DFT results

K3CeU3S8 (R-3m, No. 166); r²SCAN+rVV10; plasma frequency: 0.82 eV; rms Fermi velocity: 1.60 ×10⁵ m/s; resistivity times mean free path: 120 ×10⁻¹⁶ Ω m²; lowest plasma frequency: 0.05 eV; highest plasma frequency: 1.01 eV; resistivity times mean free path along best axis: 80.4 ×10⁻¹⁶ Ω m²
HfZn2 (P63/mmc); DFT (r2SCAN); plasma frequency: 3.06 eV; rms Fermi velocity: 5.44 ×10⁵ m/s; resistivity times mean free path: 29.6 ×10⁻¹⁶ Ω m²; lowest plasma frequency: 2.22 eV; highest plasma frequency: 3.41 eV; resistivity times mean free path along best axis: 24.2 ×10⁻¹⁶ Ω m²